DFT results

Within r2SCAN, ordered Ag$_2$FeIn$_{0.5}$Al$_{0.5}$O$_4$ [C2/m, No. 12] is found to have a ρ$_{calc}$ of 6.69 g/cm³, a formation energy with respect to competing phases of 30 meV atom⁻¹ and a crystal binding energy relative to isolated atoms of 4.48 eV atom⁻¹.
CrTiO$_4$ [I4$_1$/a, No. 88] was studied in r²SCAN+U, where its ρ$_{calc}$ equals 4.56 g/cm³, its formation energy with respect to competing phases equals 50 meV atom⁻¹ and its DOS at E$_F$ equals 0.04 per eV per atom.
Within r2SCAN, Mg$_5$Fe$_3$H$_{20}$ [Cm, No. 8] is found to have a ρ$_{calc}$ of 2.59 g/cm³, a formation energy with respect to competing phases of 48 meV atom⁻¹ and a crystal binding energy relative to isolated atoms of 2.68 eV atom⁻¹.
In experiments on TeO3 (R-3c), the density is 5.07 g/cm³. Within r2SCAN, tellurium(VI) oxide (TeO$_3$) [P6/mmm, No. 191] (without spin polarization) is found to have a ρ$_{calc}$ of 5.13 g/cm³, a crystal binding energy relative to isolated atoms of 3.53 eV atom⁻¹ and a DOS at E$_F$ of 0.057 per eV per atom.
Within r²SCAN+rVV10, ZnTiSb$_2$O$_6$ [P2$_1$/c, No. 14] is found to have a ρ$_{calc}$ of 6.36 g/cm³, a formation energy with respect to competing phases of 167 meV atom⁻¹ and a crystal binding energy relative to isolated atoms of 4.84 eV atom⁻¹.
Within r2SCAN, Ba2LaGaS5 [Pbcm, no. 57] is found to have a ρ$_{calc}$ of 4.57 g/cm³ and a crystal binding energy relative to isolated atoms of 4.92 eV atom⁻¹.
Within r²SCAN+U+rVV10, Co$_2$Sb$_2$O$_5$ [P2$_1$/c, No. 14] is found to have a ρ$_{calc}$ of 5.46 g/cm³ and a formation energy with respect to competing phases of 132 meV atom⁻¹.
Sb$_3$S$_4$ [Pnma, No. 62] was studied in r²SCAN+rVV10, where its ρ$_{calc}$ equals 4.44 g/cm³, its formation energy with respect to competing phases equals 52 meV atom⁻¹, its crystal binding energy relative to isolated atoms equals 3.21 eV atom⁻¹ and its DOS at E$_F$ equals 0.05 per eV per atom.
Within r2SCAN, Ba$_3$Y$_8$ZnO$_{16}$ [P$\bar{4}$m2, No. 115] is found to have a ρ$_{calc}$ of 5.10 g/cm³, a formation energy with respect to competing phases of 81 meV atom⁻¹ and a crystal binding energy relative to isolated atoms of 6.48 eV atom⁻¹.
As measured, Ga (face-centred orthorhombic, Cmce) has a density of 5.91 g/cm³ (293 K). As measured, Ga (orthorhombic, Cmce) has a cohesive energy of 2.81 eV per atom. elemental gallium (Ga) [P6/mmm, No. 191] was studied in r2SCAN, where its ρ$_{calc}$ equals 5.42 g/cm³, its crystal binding energy relative to isolated atoms equals 2.68 eV atom⁻¹ and its DOS at E$_F$ equals 0.377 per eV per atom.
ScSbO4 [P2/c] was studied in r2SCAN, where its ρ$_{calc}$ equals 5.48 g/cm³, its formation energy with respect to competing phases equals -87 meV atom⁻¹ and its crystal binding energy relative to isolated atoms equals 5.55 eV atom⁻¹.
tripotassium orthovanadate (K$_3$VO$_4$) [I$\bar{4}$2m, No. 121] was studied in r2SCAN, where its ρ$_{calc}$ equals 2.60 g/cm³, its formation energy with respect to competing phases equals 57 meV atom⁻¹ and its crystal binding energy relative to isolated atoms equals 4.64 eV atom⁻¹.
Within r²SCAN+U, SrCu$_3$Tc$_4$O$_{12}$ [Im$\bar{3}$, No. 204] is found to have a ρ$_{calc}$ of 6.71 g/cm³ and a formation energy with respect to competing phases of -12 meV atom⁻¹.
Within r²SCAN+U, CuFeHf2O6 [Pc] is found to have a ρ$_{calc}$ of 7.77 g/cm³ and a formation energy with respect to competing phases of 46 meV atom⁻¹.
Within r2SCAN, Ta$_3$Pt$_4$C [P$\bar{1}$, No. 2] is found to have a ρ$_{calc}$ of 18.62 g/cm³, a formation energy with respect to competing phases of 147 meV atom⁻¹, a crystal binding energy relative to isolated atoms of 7.41 eV atom⁻¹ and a DOS at E$_F$ of 0.48 per eV per atom.
Within r²SCAN+U, CaAgCoF6 [Pca21] is found to have a ρ$_{calc}$ of 4.57 g/cm³ and a formation energy with respect to competing phases of 13 meV atom⁻¹.
Within r2SCAN, Mn$_2$FeIr [P4/mmm, No. 123] is found to have a ρ$_{calc}$ of 11.22 g/cm³, a formation energy with respect to competing phases of 52 meV atom⁻¹, a crystal binding energy relative to isolated atoms of 4.82 eV atom⁻¹ and a DOS at E$_F$ of 0.67 per eV per atom.
BaCo$_2$N$_2$ [P$\bar{3}$m1, No. 164] was studied in r2SCAN, where its ρ$_{calc}$ equals 6.98 g/cm³, its formation energy with respect to competing phases equals 348 meV atom⁻¹, its crystal binding energy relative to isolated atoms equals 4.27 eV atom⁻¹ and its DOS at E$_F$ equals 0.41 per eV per atom.
Y$_2$GeTe$_4$ [P2/c, No. 13] was studied in r²SCAN+rVV10, where its ρ$_{calc}$ equals 5.55 g/cm³, its formation energy with respect to competing phases equals 74 meV atom⁻¹ and its crystal binding energy relative to isolated atoms equals 4.40 eV atom⁻¹.
Mn$_4$B$_3$N [P$\bar{6}$m2, No. 187] was studied in r2SCAN, where its ρ$_{calc}$ equals 6.64 g/cm³, its formation energy with respect to competing phases equals 564 meV atom⁻¹, its crystal binding energy relative to isolated atoms equals 4.55 eV atom⁻¹ and its DOS at E$_F$ equals 0.28 per eV per atom.
InAl2TiO6 [R-3] was studied in r²SCAN+U, where its ρ$_{calc}$ equals 4.36 g/cm³ and its formation energy with respect to competing phases equals 57 meV atom⁻¹.
Within r2SCAN, Ta$_2$VN$_5$ [Cmc2$_1$, No. 36] is found to have a ρ$_{calc}$ of 8.23 g/cm³ and a crystal binding energy relative to isolated atoms of 6.64 eV atom⁻¹.
Bi$_2$Mn$_2$O$_7$ [Fd$\bar{3}$m, No. 227] was studied in r2SCAN, where its ρ$_{calc}$ equals 8.19 g/cm³, its formation energy with respect to competing phases equals 51 meV atom⁻¹ and its crystal binding energy relative to isolated atoms equals 4.46 eV atom⁻¹.
Within r²SCAN+U, NaLaMn$_2$O$_6$ [Pmma, No. 51] is found to have a ρ$_{calc}$ of 5.71 g/cm³ and a formation energy with respect to competing phases of 37 meV atom⁻¹.